intermetallic AgCu7 in #65, neutral vacant Ag site (Va_{Ag}), simulation box of 32 atoms by HISS -> D(E) averaged from about 0.4 eV below to about 0.4 eV above E_F 0.215 states/eV per atom
lanthanum yttrium scandium oxide (La3Y2ScO6) in #12 by PBEsol -> ΔH_f -2.93 eV atom⁻¹